Simulation summary

* CrSeCl [P3m1]: r2SCAN+rVV10 CBM effective mass 1.30 m₀